DFT results

Within HSE06, BeCFLiO₃ in No. 159 is found to have a calculated lowest direct bandgap of 8.50 eV, a volumetric mass density of 1.89 g/cm3 and an energy above the lowest-energy combination of other phases of -4 meV/atom. Within r²SCAN+rVV10, CrMn₃O₈Rb in No. 8 is found to have a net magnetization of 0.0 μ_B/atom. scandium carbodiimide (Sc₂(CN₂)₃) in No. 12 was studied in HSE06, where its calculated lowest direct bandgap equals 4.38 eV. Within r²SCAN+U, Cs₂NiO₃ in No. 15 is found to have a net magnetization of 0.0 μ_B/atom.